Computed values

Task: estimate the r2SCAN result for a Ga atom (neighbours O at 1.82, 1.82, 1.84 and 1.92 Å; nearest metal In at 3.01 Å; 5.07 Å from the defect) at an O vacancy holding one H (charge 0; as H on metal; the missing O was bonded to 2 In and 2 Zn; nearest metals Zn at 1.9 Å, In at 2.0 Å, In at 2.5 Å, Zn at 2.8 Å and In at 3.5 Å) in amorphous InGaZnO4 (cooled at 270 K/ps) (remark: a learned potential made the glass; this form is never the stable one in HSE06).
Answer: net s spin on the atom (in its PAW sphere) 0.001 electrons, net p spin on the atom (in its PAW sphere) 0.001 electrons and net d spin on the atom (in its PAW sphere) 0.001 electrons